DFT results

r²SCAN gives tetragonal Zr₂CuIn (P4/mmm, no. 123) a real part ε_1 of the complex permittivity for 633 nm light of -1.6 and an absorptive part ε_2 of the complex permittivity for 633 nm light of 14.

r²SCAN gives monoclinic Sc₂HfTiN₄ (P2/m, no. 10) a real part ε_1 of the complex permittivity for 633 nm light of -2.8 and an absorptive part ε_2 of the complex permittivity for 633 nm light of 2.3.